Calculated properties

MVS predicts that orthorhombic Ag₂MgGeS₂Se₂ (space group #42) has an electron band mass of 0.24 m_e.
DFT (LDA) predicts that triclinic InGaSb₂O₈ (space group #2) has an electron band mass of 0.20 m_e.
DFT-PBEsol gives trigonal Li₂BaCaAs₂ (space group #164) an electron band mass of 0.42 m_e.
GAM predicts that YInO3 (space group Pnma) has an electron band mass of 0.39 m_e.
hybrid DFT (HSE06) predicts that Cs2CaMgAs2 (space group P-4m2) has an electron band mass of 0.19 m_e.
DFT (r2SCAN) gives monoclinic Al₄NP₃ (space group #8) an electron band mass of 0.36 m_e.
BEEF-vdW predicts that monoclinic P₂Te₂O₇ (space group #12) has an electron band mass of 0.97 m_e.
DFT (r2SCAN) predicts that rhombohedral CsLuTeSe (space group #160) has an electron band mass of 0.46 m_e.
DFT-PBEsol gives cubic LiTiPdTl (space group #216) an electron band mass of 1.77 m_e.
hybrid DFT (HSE06) predicts that monoclinic GdY₃O₄F₄ (space group #8) (remark: doubtful) has an electron band mass of 1.24 m_e.
DFT-PBEsol gives RbCsSc2Se4 (space group P-6m2) an electron band mass of 0.57 m_e.
mBJ predicts that rhombohedral RbSnSb (space group #160) has an electron band mass of 0.11 m_e.
N12 gives orthorhombic InGaSe₂ (space group #31) (remark: doubtful: it relaxed to a cell whose proportions differ from the given one's by over 8%) an electron band mass of 0.29 m_e.
DFT (LDA) gives rhombohedral ZnSiN₂ (space group #166) an electron band mass of 0.42 m_e.
PBEsol+D3(BJ) gives B3PAsSb (space group P3m1) an electron band mass of 0.30 m_e.
WC predicts that orthorhombic BeZnTe₂ (space group #31) has an electron band mass of 0.38 m_e.
r2SCAN+rVV10 gives rhombohedral YCd₂AsO₆ (space group #146) an electron band mass of 0.30 m_e.
DFT-PBEsol predicts that rhombohedral KTlPb₂Cl₆ (space group #146) has an electron band mass of 0.96 m_e.
DFT (LDA) predicts that cubic Mg₃HgSe₄ (space group #215) has an electron band mass of 0.13 m_e.
TASK gives NaAg3ZrSe4 (space group P-43m) an electron band mass of 0.35 m_e.
DFT (r2SCAN) gives RbCu3SSe (space group P3m1) an electron band mass of 0.45 m_e.
rev-vdW-DF2 gives trigonal CsLiSnBr₆ (space group #149) an electron band mass of 0.75 m_e.
DFT-PBEsol gives ScAsO3 (space group R3m) an electron band mass of 1.08 m_e.
DFT-PBEsol gives monoclinic Na₆Ga₂As₃P (space group #8) an electron band mass of 0.10 m_e.